DFT results

[DFT (r2SCAN)] Ba3Nb2S7 (I4/mmm), (001) surface: work function = 3.29 eV
[r2SCAN+rVV10] (111) CrB-type YGe surface (Cmcm, no. 63): work function = 3.79 eV
[DFT (r2SCAN)] (001) Mo5B3 surface (I4/mcm, no. 140): work function = 4.50 eV
[r2SCAN+rVV10] (110) LiSiB surface (F-43m, no. 216): work function = 3.63 eV
[DFT (r2SCAN)] (10-12) hexagonal close-packed titanium surface: work function = 3.50 eV [experiment: Ti (P63/mmc): work function 4.1 eV (photoelectric)]
[DFT (r2SCAN)] HfTi4Bi4 (I4/m), (210) surface: work function = 4.02 eV
[DFT (r2SCAN)] (210) AgCu2SbS4 surface (Pmn21, no. 31): work function = 5.49 eV
[DFT (r2SCAN)] YPd2In (P63/mmc), (11-21) surface: work function = 3.80 eV
[DFT-PBEsol] (101) TiRhAs surface (Pnma, no. 62): work function = 3.98 eV
[DFT (r2SCAN)] (211) A15 Mo3Ir surface: work function = 4.53 eV
[r2SCAN+rVV10] (105) La3P2S surface (Immm, no. 71): work function = 2.68 eV
[r2SCAN+rVV10] (110) AgSn4Se5 surface (I4/m, no. 87): work function = 4.74 eV